DFT-r2SCAN gives interstitial N at the (101) twin boundary in MnP-type NiSi (0.99 solute atoms per nm²) (remark: not checked against measurements; a lower structure may exist) a minimum E_seg with respect to an equivalent bulk NiSi site (negative if bound) of -1.63 eV.